{"compound": "Ba2CaZn3F12", "space_group": "R-3m", "method": "HSE06", "calculated Eg^dir [eV]": 6.80, "calculated band gap with SOC [eV]": 6.80}
{"compound": "C13H15N3O8", "space_group": "P-1", "method": "HSE06", "calculated band gap Eg [eV]": 4.24}
{"compound": "Sr2Cu4AuSb3", "space_group": "P-4m2", "method": "r2SCAN", "ΔHf [eV atom⁻¹]": -0.51}
{"compound": "InMo4S8", "space_group": "F-43m", "method": "HSE06", "largest absolute integrated magnetization in any Mo atomic sphere [μ_B]": 0.20}
{"compound": "La3MgRh8", "space_group": "R3m", "method": "r2SCAN", "mean Bader charge on lanthanum atoms [e]": 1.39, "mean Bader charge on magnesium atoms [e]": 1.58, "mean Bader charge on rhodium atoms [e]": -0.72}
{"compound": "Bi2MnSbO8", "space_group": "Cmmm", "method": "r2SCAN+U", "electron occupation of the 6s subshell per bismuth atom": 1.4, "occupied Bi 6s band center relative to the Fermi level [eV]": -9.26, "electron occupation of the 6p subshell per bismuth atom": 1.1, "occupied Bi 6p band center relative to the Fermi level [eV]": -5.44, "electron occupation of the 3d subshell per manganese atom": 4.9, "occupied Mn 3d band center relative to the Fermi level [eV]": -4.00}
{"compound": "Co3NiSi4", "space_group": "R3", "method": "r2SCAN", "CIE L*": 73, "a* coordinate in CIELAB color space": -3, "color parameter b*": 3, "chroma (C*ab)": 4}
{"compound": "Ca3Ga4Ge4", "space_group": "Immm", "method": "r2SCAN", "unscreened intraband plasma energy [eV]": 4.51, "smallest principal value of unscreened ħω_p [eV]": 3.56, "energy of the lowest-lying plasmon [eV]": 13.68, "plasmonic figure of merit −ε′/ε″ at 633 nm": 0.14, "solar-weighted absorptance of an optically thick sample [%]": 36, "T_lum (film thickness 10 nm) [%]": 17}
{"compound": "NaNi3(CO3)4", "space_group": "R32", "method": "HSE06", "calculated band gap in one spin channel [eV]": 5.34}
{"compound": "Cs3SnPS7", "space_group": "P-1", "method": "r2SCAN+rVV10", "electron occupation of the 3p subshell per sulfur atom": 4.7, "occupied S 3p band centre relative to the VBM [eV]": -1.92}
{"compound": "TlAgBiBr5", "space_group": "C2/c", "method": "r2SCAN+rVV10", "occupied Bi 6s band centre relative to the VBM [eV]": -9.76, "electron occupation of the 6p subshell per bismuth atom": 2.0, "electron occupation of the 4p subshell per bromine atom": 5.4, "occupied Br 4p band centre relative to the VBM [eV]": -1.89}
{"compound": "Y6Rh2Sn", "space_group": "Immm", "method": "r2SCAN", "electron occupation of the 4d subshell per yttrium atom": 2.0, "occupied Y 4d band center relative to the Fermi level [eV]": -1.76, "electron occupation of the 4d subshell per rhodium atom": 8.4, "occupied Rh 4d band center relative to the Fermi level [eV]": -2.73, "electron occupation of the 5s subshell per tin atom": 1.4, "occupied Sn 5s band center relative to the Fermi level [eV]": -7.77}
{"compound": "C10H16ClN2S4Sb", "space_group": "P-1", "method": "r2SCAN+rVV10", "splitting of the top two valence bands [eV]": 0.00}
{"compound": "Na3CrN3", "space_group": "Cmc2_1", "method": "r2SCAN", "splitting of the top two valence bands [eV]": 0.00}
{"compound": "CaPdGa4", "space_group": "Pmma", "method": "r2SCAN", "absolute value of the nuclear quadrupole coupling constant of palladium [MHz]": 32.3, "highest NQR transition frequency for Pd [MHz]": 8.91}
{"compound": "potassium trifluoromethoxide", "space_group": "P2_1/c", "method": "r2SCAN", "hole effective mass mh* at 2° from the (100) normal [m_0]": 28}
{"compound": "C13H11NO3S", "space_group": "P-1", "method": "r2SCAN+rVV10", "me* [m_0]": 44.00}
{"compound": "Pt5Ag6", "space_group": "C2/m", "method": "r2SCAN", "worst-axis resistivity scaling figure of merit ρ0 × λ [×10⁻¹⁶ Ω m²]": 19.6}
{"compound": "Sc5Pd2", "space_group": "Cccm", "method": "r2SCAN", "CIE L*": 77, "a* coordinate in CIELAB color space": 0.00, "color parameter b*": 8, "chroma (C*ab)": 8}
{"compound": "K2NaV3F12", "space_group": "R-3", "method": "r2SCAN+U", "μ0M [T]": 0.25}
{"compound": "Mo3CrRh4", "space_group": "I4/mmm", "method": "r2SCAN", "worst-axis resistivity scaling figure of merit ρ0 × λ [×10⁻¹⁶ Ω m²]": 13.4}
{"compound": "U2S3I2", "space_group": "C2/m", "method": "r2SCAN+rVV10", "effective electron mass in the b direction [m_0]": 2.3, "electron effective mass me* at 3° from a [m_0]": 5.4, "electron effective mass me* at 3° from the (001) normal [m_0]": 14}
{"compound": "Eu2TaN3", "space_group": "Cmc2_1", "method": "r2SCAN", "ΔHf [eV atom⁻¹]": -1.43}
{"compound": "YNiAl", "space_group": "Pbcm", "method": "r2SCAN", "450 nm reflectance [%]": 45, "550 nm reflectance [%]": 52, "633 nm reflectance [%]": 55, "650 nm reflectance [%]": 55}